First-principles data

## CaCrF6Na (space group #149)
r2SCAN+U results
volume per atom: 13.3 Å³/atom

## O9Pr4Ra3 (space group #146)
DFT (r2SCAN) results
E_form: -3.18 eV per atom